{"formula": "Mg3Y3Au2Ag", "sg": "P-62m", "xc": "DFT-HSE06", "computed energy band gap [eV]": 0.00}
{"formula": "Zn2LaMg2", "case": "(100) film, about 9 Å thick (on the ordered crystal's own axes)", "xc": "DFT-HSE06", "computed energy band gap [eV]": 0.00}
{"formula": "SiS", "sg": "Cmc21", "case": "sheet, 4 layers", "xc": "HSE06+D3", "computed energy band gap [eV]": 0.90}
{"formula": "hexagonal Cu2Nb", "sg": "P6/mmm", "xc": "DFT-HSE06", "computed energy band gap [eV]": 0.00}
{"formula": "orthorhombic BiPTe", "sg": "Pnma", "xc": "DFT-HSE06", "computed energy band gap [eV]": 0.00}
{"formula": "tetragonal NbCoGe2", "sg": "P4/nmm", "case": "(100) face, 3.7 Å film", "xc": "DFT (LDA)", "computed energy band gap [eV]": 0.00}
{"formula": "AgRhTi4", "case": "(110) film, about 8 Å thick, with Cu for the outermost Rh", "xc": "DFT-r2SCAN", "computed energy band gap [eV]": 0.00}
{"formula": "orthorhombic Al2Fe3", "sg": "Fdd2", "case": "(100) face, 4.3 Å film", "xc": "HISS", "computed energy band gap [eV]": 0.00}